Computed values

Within DFT-HSE06, Ca on Mg's site in MgZnSe2 (P-4m2) (an ordered alloy, with the pure elements as reservoirs) (remark: not checked against measurements) is found to have a defect formation energy at mid-gap of -0.52 eV, a lowest-formation-energy charge state at midgap of 0.00 e and a defect formation energy ΔHD,q (q = 0, EF = EV) of -0.52 eV.
atomic H adsorbed on Si-terminated tetragonal MoSi2(112) precovered with 3.6 (Cp) per nm² (surface cell area 1.65 nm²) was studied in rev-vdW-DF2 (remark: this method missed its lab check on clean surfaces; the search may have missed a lower arrangement of the layer; the clean surface's cell may differ in width), where its ΔΔE_ads vs. clean surface (positive = weaker binding) equals 0.30 eV.
Within r2SCAN+rVV10, a gain peak (mostly the C-O stretch of O bonded to C and two Mo; the higher in wavenumber of 2 such) in the infrared difference spectrum (after less before, reacting groups only, field normal to the surface, 20 cm-1 line width) of the step W(CO)6 → W(CO)5* + CO* on bare Mo(110) surface (cell area 1.1 nm²) (remark: such values missed their lab check in r2SCAN+rVV10; the product may have lower forms) is found to have a harmonic frequency ω of 1371 cm⁻¹.
An In atom (bonded to 6 O; 3.98 Å from the defect) at an O vacancy (charge +2; the missing O was bonded to 3 In and 1 Ga; nearest metals Ga at 1.8 Å, In at 2.1 Å, In at 2.1 Å, In at 2.6 Å and Ga at 3.8 Å) in amorphous In-Ga oxide (In:Ga = 2:1) was studied in DFT-r2SCAN (remark: such values missed their lab check, which had only other elements; a learned potential made the glass; includes a lasting rearrangement of the glass; the sign means little, as η is near 1), where its ¹¹⁵In NQCC (C_Q) equals -270 MHz and its EFG asymmetry parameter η equals 0.92.
Within DFT-r2SCAN, a barium–aluminum defect pair (Ba(Hf)–Al(Hf)) in m-hafnia (charge -3, atom: Al with 5 O at 1.78 to 2.01 Å, part of the defect) is found to have a ground-state q_Bader(Al) of 2.51 e.
Within HSE06 on r2SCAN geometries, an O atom (bonded to 2 Ga and 1 Zn; 3.82 Å from the defect) at interstitial H (charge +1; as a hydroxyl; nearest metals Ga at 2.4 Å, Zn at 2.5 Å, Zn at 2.6 Å, Ga at 2.7 Å and Ga at 3.0 Å) in amorphous GaZnO_x (Ga/Zn = 2/1) (remark: such values missed their lab check; a learned potential made the glass; includes a lasting rearrangement of the glass) is found to have a ¹⁷O quadrupole coupling C_Q (eQV_zz/h) of 5.04 MHz.
Within DFT-r2SCAN, a free-standing 0.97 nm diameter [10-10] nanowire of NbSi2 (P6222) (42 atoms per repeat, as Nb14Si28, 300 K, current along the wire) (remark: not checked against measurements) is found to have a G_ball of 2.58 G₀, a Sharvin conductance per unit cross section GSh/A of 0.270 ×10¹⁵ S/m², a ballistic conductance per unit area relative to bulk of 0.785 and an electrical conductivity normalized to the bulk value for the same constant relaxation time of 0.575.
Within HSE06-D3(BJ), the band of the torsion of OH bonded to Si (one mode per cell) at the reacting site after the step O-H* + HfI4 → O-HfI3* + HI on α-cristobalite SiO2(101) with 4.9 single silanols per nm² (1.6 nm² cell) (remark: not checked against measurements; the product may have lower forms) is found to have an IR intensity per cell with the field normal to the surface of 0.2 km/mol.
Within r2SCAN with semicore states, an O atom (bonded to 3 In at 2.09 to 2.14 Å) in amorphous InGaO_x (In/Ga = 3/1) (quenched sample no. 6, free of defects) (remark: such values missed their lab check; a learned potential made the glass) is found to have a ¹⁷O quadrupole coupling C_Q (eQV_zz/h) of 5.26 MHz.
Within DD-PBE0, H interstitial in amorphous In-Al-Zn-O (In:Al:Zn = 3:1:2) (realization no. 2 of the 154-atom cell) (remark: a learned potential made the glass; the activation energy is too high, to judge by measurements on In-Ga-Zn oxides) is found to have a minimax barrier for long-range diffusion starting at the lowest-energy site, charge state +1 of 1.49 eV.
The reaction AsH3(g) + Cl* → AsH2* + HCl(g) (exchange with a surface group; the two bonds swap partners) at a surface Ge atom on Cl-covered Ge(001)-2×1 (2.56 nm² cell) was studied in r2SCAN+rVV10, where its r(As-Ge), bond formed, in the product geometry equals 2.43 Å.
The etch step (*Si)2(*SiCl)SiCl + Br(g) → Si-Br-Si, with the radical bridging the two atoms whose bond has parted (Br• breaking the Si-Si dimer bond) on dimer-reconstructed Si(100)-(2×1) surface with each dimer atom capped by one Cl (1.18 nm² surface cell) was studied in r2SCAN+rVV10 (remark: this method missed its lab check on barriers; a barrierless path may exist; its electronic state is in doubt; other bonds change too; semilocal DFT tends to lower or remove radicals' barriers; the path was followed in a higher electronic state; the saddle covers only part of the step), where its reverse reaction barrier equals 0.87 eV.